DFT results

[r²SCAN] Ta2Ru (P-3m1), Os substituting for Ru, 1 in 12: substitutional energy = -0.10 eV
[SevenNet-l3i5 (machine-learned potential)] NbRu2Al (Fm-3m), Sb substituting for Ru, 1 in 16: substitutional energy = 2.10 eV
[r²SCAN] K2PbZrSe4 (P2/m), P_Se (6-fold site), 1 out of 16 (remark: doubtful): substitutional energy = 1.97 eV
[HSE06] In2GaAl3P6 (Pm), Si_In (site 2 of 2), 1 out of 4 (remark: doubtful: it includes the strain energy of another functional's geometry): substitutional energy = 1.35 eV
[GGA-PBEsol] PtAu2Zn (P4/mmm), In_Au, 1 out of 16: substitutional energy = -0.31 eV
[GGA-PBEsol] Mg2MnIr5B2 (P4/mbm), Pd_Ir (4-fold site), 1 out of 20 (remark: not the ground state): substitutional energy = 0.30 eV
[BEEF-vdW] Pd2Sb (Cc), Bi_Sb (9-fold site), 1 out of 12 (remark: doubtful: it includes the strain energy of another functional's geometry): substitutional energy = 0.72 eV
[GGA-PBEsol] CsSiP2O7F (P21), Sb_P (site 2 of 2), 1 out of 8 (remark: doubtful: the cell isn't fully relaxed): substitutional energy = 5.04 eV